CrIO, 2D form by DFT (r2SCAN) (remark: not the ground state) → lowest optical-branch frequency at the BZ center (negative for an imaginary mode) 41.26 1/cm